Computed values

According to r2SCAN meta-GGA, Al$_4$CaO$_8$Sr (space group Imm2) has an average Bader volume per Sr atom of 18.3 Å^3, an average Bader volume per Ca atom of 11.9 Å^3, an average Bader volume per Al atom of 3.5 Å^3 and an average Bader volume per O atom of 16.7 Å^3.

At the r2SCAN+rVV10 level, C$_{24}$H$_{24}$O$_2$S$_6$ (space group P$\bar{1}$) shows an average Bader volume per C atom of 9.4 Å^3, an average Bader volume per H atom of 6.9 Å^3, an average Bader volume per O atom of 20.2 Å^3 and an average Bader volume per S atom of 25.0 Å^3.